DFT results

BLYP predicts that orthorhombic ordered Mg0.4Cd0.6S0.8Se0.2 (space group Imm2) ((001) in-plane biaxial strain of -0.75%) has a cell volume per atom of 26.9 Å3/atom. GW (G0W0 from r2SCAN) predicts that rhombohedral K2LiYI6 (space group R3) has a calculated smallest direct gap of 5.662 eV. Stillinger-Weber (force field) gives Cd3ZnTe3S (space group Pmm2) (+2% uniaxial strain along [001], other dimensions held) a strain-induced change in total energy of 2.779 meV atom⁻¹ and a σ_uniaxial (tensile > 0) of 1.455 GPa. rVV10 predicts that tetragonal CeNI (space group P4/nmm) has a cell volume per atom of 25.1 Å3/atom.